DFT results

| Crystal | Space group | Method | Remark | Net moment [μB per atom] |
|---|---|---|---|---|
| CdCeCsSe3 | Cmcm, orthorhombic | r²SCAN+D3 | in its own antiferromagnetic order | 0.00 |
| O18Se5Sr2V3 | Pnma, orthorhombic | PBE | in its own antiferromagnetic order | 0.00 |
| C15 Ni2Sc | - | rev-vdW-DF2 | - | 0.00 |
| C6Cr23 | Fm-3m, cubic | revPBE+D3 | - | 0.00 |
| KEuGeS4 | P21 | LDA | in its own antiferromagnetic order | 0.00 |
| perovskite potassium nickel trifluoride | Pm-3m, cubic | HSE06 | in its own antiferromagnetic order | 0.00 |
| orthoferrite YFeO3 | - | r²SCAN+rVV10 | in its own antiferromagnetic order | 0.00 |
| rocksalt europium telluride | - | LDA | - | 3.48 |